Crystal & Space group & System & Method & Remark & Result & experiment \\
\hline
PbSnO2 (lead tin oxide) & Imma, no. 74 & freestanding sheet, 1 layer & rev-vdW-DF2 & - & calculated band gap 2.41 eV & - \\
Al6GaInB4As12 & P1, no. 1 & - & PBEsol & - & directionally averaged hole effective mass (harmonic mean) 0.162 mₑ & - \\
As2Te3 & - & sheet & LDA & - & valence band maximum below the vacuum level 4.98 eV & - \\
Co2NiSi6 & I4/mmm & (100) surface, 5.6 Å film & r2SCAN & doubtful: the cells may differ in a second way, such as a distortion that only some of them made, so their differences needn't come from the stated change & ⟨dNN⟩ 2.265 Å; extent of the slab's atomic coordinates along the surface normal 4.111 Å; closest atom–atom distance 2.229 Å & - \\
Sn3Te2Se4 & - & sheet & r2SCAN & - & EA 5.30 eV & - \\
orthorhombic LaScO3 & Pnma & neutral La vacancy, 40-atom cell, from the pure elements & PBEsol & - & defect formation enthalpy ΔHf 12.59 eV & - \\
Ba3Sr & Fm-3m & - & revPBE & - & cell volume per atom 57.0 Å³/atom & - \\
RhCo intermetallic & R-3m, no. 166 & (11-20)-oriented surface, 7.8 Å film & PBE & - & E_vac − EF 4.04 eV & - \\
(1 1 0)-oriented Lu2Si2O7 surface & C2/m, no. 12 & 15.9 Å film & PBE & - & surface energy γ 0.96 J m-2 & - \\
(1 0 0)-oriented D022 Al3Nb surface & - & 5.7 Å film & PBE & - & E_vac − EF 4.11 eV & - \\
InGaS2 & P63mc & - & rVV10 & - & cell volume per atom 24.8 Å³/atom & - \\
In5AlN6 (indium aluminum nitride) & P3m1, no. 156 & neutral indium vacancy (site 2 of 5), 36-atom cell & B3LYP & - & calculated maximum gap around the Fermi energy 1.078 eV; calculated highest occupied to lowest unoccupied eigenvalue gap 1.078 eV; total spin magnetic moment of the cell 3 μB; max. atomic spin moment ms 0.540 μB & - \\
LaPdCu4 intermetallic & R3m, no. 160 & neutral copper vacancy (11-fold site), 24-atom cell, from the pure elements & MACE-MPA-0 (machine-learned potential) & - & defect formation enthalpy ΔHf 0.84 eV & - \\
MgTiO3 & - & sheet & PBE & doubtful: it includes the strain energy of another functional's geometry & formation enthalpy -2.65 eV atom⁻¹ & - \\
GeSi2N4 & Pm, no. 6 & substitutional iron impurity at the silicon site (site 1 of 4), 1 in 8 & PET-OMat-S (machine-learned potential) & - & energy of substitution 4.87 eV & - \\
(1 0 0)-oriented RuSeTe surface & Pmn2_1, no. 31 & 9.9 Å film & rSCAN & doubtful: it includes the strain energy of another functional's geometry & surface energy γ 1.17 J m-2 & - \\
TiMo3N4 & P63/mmc & neutral Ti vacancy, 32-atom cell & PBEsol & - & average outward relaxation of the first-neighbor shell around the defect 0.037 Å; largest host-atom relaxation distance 0.088 Å & - \\
trigonal In2S3 & P-3m1, no. 164 & freestanding sheet, 1 layer & PBE+D3(BJ) & - & EA 5.78 eV & - \\
La2CuSi3 (lanthanum copper silicide) & P-6m2, no. 187 & substitutional strontium impurity at the lanthanum site, 1 in 8 & PBEsol & - & unit-cell edge length a 4.099 Å; unit-cell parameter c 8.601 Å; ⟨d⟩ from the doped site to its 12 NNs 3.218 Å; relative change in volume per atom 0.718 % & - \\
MoRu5 intermetallic & P-6m2, no. 187 & substitutional cobalt impurity at the ruthenium site (site 3 of 3), 20% Co & LDA & doubtful & max. atomic spin moment ms 1.139 μB & - \\
WMoN2 (tungsten molybdenum nitride) & Pmm2, no. 25 & neutral nitrogen vacancy (next to 2 Mo and 4 W), 32-atom cell, from the pure elements & r2SCAN & doubtful: it includes the strain energy of another functional's geometry & defect formation enthalpy ΔHf 0.20 eV & - \\
orthorhombic perovskite TiBaO3 & - & neutral oxygen vacancy (next to 2 Ti), 30-atom cell, from the pure elements & PBEsol & - & defect formation enthalpy ΔHf 5.59 eV & - \\
(11-20)-oriented trigonal BaSi2 surface & - & 6.1 Å film & PBE & - & electronic DOS in a window of about ±0.2 eV centered on the Fermi energy 0.572 states/eV per atom & - \\
LaNiSi2 (lanthanum nickel silicide) & Cmcm, no. 63 & - & WC & doubtful: it includes the strain energy of another functional's geometry & formation enthalpy -0.85 eV atom⁻¹ & - \\
Cu5Zn2 & R-3m & (11-20) surface, 5.3 Å film & r2SCAN & - & E_vac − EF 4.33 eV & - \\
La3Cs3Si2I4 & Cc, no. 9 & neutral silicon vacancy (site 1 of 2), 24-atom cell & AM05 & - & calculated highest occupied to lowest unoccupied eigenvalue gap 0.066 eV & - \\
TiMoP2 (titanium molybdenum phosphide) & Imm2, no. 44 & - & r2SCAN & - & formation enthalpy -0.98 eV atom⁻¹ & - \\
LaRu2Si2 (lanthanum ruthenium silicide) & I4/mmm, no. 139 & substitutional gallium impurity at the silicon site, 1 in 10 & PBEsol & - & electronic DOS in a window of about ±0.4 eV centered on the Fermi energy 0.514 states/eV per atom & - \\
WC-type NbN & - & - & PW91 & doubtful: it includes the strain energy of another functional's geometry & formation enthalpy -1.19 eV atom⁻¹ & NbN (phase not stated): formation enthalpy = -236.4 kJ/mol, or -1.225 eV/atom (298.15 K) \\
Nb2O5 (niobium oxide) & - & freestanding sheet & r2SCAN & - & EA 6.34 eV & - \\
AuAgZn2 & Fm-3m & (110) surface, 6.6 Å film & PBEsol & - & electronic DOS in a window of about ±0.2 eV centered on the Fermi energy 0.367 states/eV per atom & - \\
Cu4Al intermetallic & R-3m, no. 166 & (0001)-oriented surface, 10.4 Å film & WC & doubtful: it includes the strain energy of another functional's geometry & surface energy γ 1.63 J m-2 & - \\